Calculated properties

Task: estimate the r²SCAN ΔSCF on r²SCAN+rVV10 geometries result for a surface Ru atom (bonded to 9 Ru, and to C of the adsorbate; 0.1 Å above the adsorbate-free surface's top heavy atom) beside intact adsorbed Co(CO)3(NO) on uncovered (0001) face of ruthenium (coverage 0.99 per nm²) (remark: its lab check passed, but had no case like this; partly dissociated, with a bond stretched by over 18%).
Answer: Ru 3d5/2 BE (vs. EF, one-point calibration to experiment) 279.72 eV, binding energy offset of the ruthenium 3d5/2 photoemission peak from the substrate's own peak -0.28 eV, ΔBE_initial(Ru 3d5/2) vs. substrate peak -0.26 eV and final-state relaxation term in BE(Ru 3d5/2) − BE(substrate Ru 3d5/2) -0.02 eV